First-principles data

## WFe₂Pt₃ (space group P4/mmm, #123)
DFT-r2SCAN results
states at Fermi level with spin-orbit coupling: 0.47 per eV per atom
cohesive energy with spin-orbit coupling: 5.66 eV/atom

## La₂Rh₄SnGe₃ (space group P4̄m2, #115)
DFT-r2SCAN results
states at Fermi level with spin-orbit coupling: 0.57 per eV per atom

## Sc2Mg2CuAuZn2 (space group P-4m2)
DFT-r2SCAN results
states at Fermi level with spin-orbit coupling: 0.48 per eV per atom

## ScHf5C6 (space group C2/m)
DFT-r2SCAN results
states at Fermi level with spin-orbit coupling: 0.24 per eV per atom
cohesive energy with spin-orbit coupling: 7.63 eV/atom

## Nb3Te5 (space group P1)
r²SCAN+rVV10 results
states at Fermi level with spin-orbit coupling: 0.31 per eV per atom

## YAgHgCd (space group F4̄3m, #216)
DFT-r2SCAN results
states at Fermi level with spin-orbit coupling: 0.42 per eV per atom

## Pt₃Al₇ (space group Im3̄m, #229)
DFT-r2SCAN results
states at Fermi level with spin-orbit coupling: 0.27 per eV per atom
cohesive energy with spin-orbit coupling: 4.86 eV/atom

## Cu₈Au (space group I4/mmm, #139)
DFT-r2SCAN results
states at Fermi level with spin-orbit coupling: 0.29 per eV per atom